Within rev-vdW-DF2 + harmonic transition-state theory, N diffusion toward the bulk at the Si-terminated PtSi(011) surface (cell axes with b < a < c, 1.3 N/nm², from the most stable site within the top 2.37 Å to the most stable site 2.37–4.73 Å below the surface) (remark: not checked against measurements; a whole plane shifted sideways, so it may depend on the slab's size) is found to have a log₁₀ rate constant (s⁻¹) at 200 °C of -0.1, a log₁₀ rate constant (s⁻¹) at 300 °C of 2.2 and a log₁₀ rate constant (s⁻¹) at 400 °C of 3.8. Within BEEF-vdW on rev-vdW-DF2 geometries, an ordered monolayer of the sulfonic acid C10H5F17O3S (R-SO3H → RSO3* + H*, R = 1H,1H,2H,2H-perfluorodecyl, H* on a surface anion) on bare hexagonal La2O3(0001) (2.49 molecules per nm², 1 per cell) (remark: this kind of calculation missed its lab check; such changes were mostly too negative; includes a rearrangement of the surface) is found to have a change in work function after coating, taken as the vacuum-level step with band bending neglected of -0.24 eV. Within optB86b-vdW on r²SCAN geometries, an In_i center in zirconium disilicide (ZrSi2) (Cmcm) (remark: not checked against measurements; it pushes an atom of Si off its site) is found to have a heat of solution of In from bulk indium of 3.92 eV. An In atom (bonded to 6 O; 3.89 Å from the defect) at interstitial H (charge -1; as H on metal; nearest metals In at 1.9 Å, In at 2.0 Å, Zn at 2.5 Å, In at 3.0 Å and In at 3.6 Å) in amorphous In-Ga-Zn-O (In:Ga:Zn = 10:1:1) was studied in DFT (r2SCAN) (remark: not checked against measurements; a learned potential made the glass; usually not the lowest form at this charge; without the cell's charged background, about 0.2 eV higher per unit of positive charge; with the core hole its sign may differ), where its In 1s binding energy shift in the initial-state approximation, relative to the In mean in the pristine film equals 0.23 eV and its In 1s binding energy shift in the initial-state approximation, relative to the same atom without the defect equals 0.06 eV. Within LAK on r²SCAN geometries, Zn2SnO4 (P4122):Hf_Sn 12.5%, 1.5×10²¹ cm⁻³ (periodically repeated neutral dopants, lattice constants fixed at the undoped r2SCAN values, no SOC) (remark: the same calculation in HSE06 missed its lab check) is found to have a calculated doped-minus-undoped band gap difference using the host-like band edges of 0.157 eV. Within RPBE//rev-vdW-DF2, the formation of C2H5* and I* from CH3CH2I* on the Ir(111) slab with Cp preadsorbed at a surface density of 1.9 nm⁻² (in-plane cell area 1.61 nm²) (remark: the layer has a lower arrangement that the search missed; further bonds break past the saddle) is found to have an Ea of the reverse step, with the products adsorbed apart as the reference of 1.40 eV. Pd on Si's site next to interstitial H in diamond cubic Si (Fd-3m) (in its lowest form at each charge) was studied in hybrid DFT (HSE06) (remark: the spin is unsure), where its relaxation volume in charge state -1 with the Fermi level at the valence band maximum equals -0.2 Å^3, its relaxation volume ΔV_rel of the -1 charge state, Fermi energy at the conduction band edge equals 2.6 Å^3, its minimum dE_f/dε over defect orientations for biaxial tensile strain in the (001) plane, q = -1, EF at the VBM equals -53 meV/%, its largest (most positive) strain derivative of the formation energy among defect orientations, (001) biaxial tension, charge state -1, Fermi level at the valence band maximum equals 42 meV/%, its minimum ∂E_form/∂ε over orientations, uniaxial tension along [110] with lateral relaxation, charge state -1, Fermi level at Ev equals -68 meV/% and its strain coefficient of the formation energy (tension positive) for uniaxial loading along [110] with free lateral relaxation, most positive over orientations, charge -1, Fermi level at EV equals 84 meV/%. Within ωB97M-V/SMD//B3LYP-D4, the wet-etch step in which aqueous HF2⁻ breaks the Si-O bond of the SiO2 cluster model Si(OH)2F-OSiH3 (extra explicit waters: 6, etchant: 1 M, mechanism: associative) (remark: this method missed its lab check) is found to have a Gibbs energy of activation at 25 °C taken as the largest increase from the reactants or any preceding minimum of 37.1 kJ mol⁻¹, a log10 of the reaction rate per bond in 1/s from the Eyring equation at 25 °C with 1 M etchant of 6.3 and a log_10 of the per-bond second-order Eyring rate constant (M⁻¹ s⁻¹) at 25 °C in the dilute limit of 6.3. An In atom (neighbours O at 2.13, 2.15, 2.19 and 2.20 Å; H at 1.74 Å; nearest metal Zn at 3.15 Å; 1.74 Å from the defect) at an O vacancy holding two H (charge 0; as two H on metals; the missing O was bonded to 1 In and 2 Zn; nearest metals Zn at 2.0 Å, In at 2.1 Å, Zn at 2.3 Å, In at 3.4 Å and In at 3.4 Å) in a-InZnO (In:Zn = 2:1) was studied in LAK ΔSCF on r²SCAN geometries (remark: not checked against measurements; a learned potential made the glass), where its In 3d core-level binding energy shift relative to the In average in the defect-free film equals 0.00 eV. A W_i center in α-alumina (R-3c) (total magnetization (μB): 1 for q = -1, 0 for q = -2) was studied in DD-r²SCAN + one-dimensional multiphonon theory with HSE06 coupling (remark: one charge is never the lowest (negative U); such values missed their lab check badly, and real capture can be far faster), where its σn (direct multiphonon, 300 K, q = -1) equals 2.1e-19 cm². An O atom (bonded to C) of intact adsorbed CO2 on fluorinated monoclinic HfO2(001), with 7.6 bridging F per nm² (coverage 0.95 per nm²) was studied in r²SCAN ΔSCF on r²SCAN+rVV10 geometries (remark: not checked against measurements; one of several forms of this termination; the surface is metastable, as it has a lower form; less sure, as electrons probably drifted into a level that the hole pulls down), where its O 1s XPS chemical shift referenced to the O atom bonded to C in the free CO2 molecule equals -0.40 eV and its final-state contribution to the O 1s core-level shift relative to O bonded to C in gas-phase CO2 equals -1.52 eV. Within LAK on r²SCAN geometries, an O atom (bonded to 4 In; to 3 In without the defect; 2.41 Å from the defect) at an O vacancy holding one H (charge -1; as H on metal; the missing O was bonded to 2 In and 1 Ga; nearest metals In at 1.6 Å, Ga at 1.8 Å, In at 2.2 Å, In at 3.5 Å and In at 3.5 Å) in a-InGaO (In:Ga = 2:1) (remark: such values missed their lab check; a learned potential made the glass; it may ionize in a larger cell; metals trap two of the electrons, and in HSE06 such forms are almost never as stable as charge +1) is found to have a C_Q (e²qQ/h) of ¹⁷O of -1.99 MHz.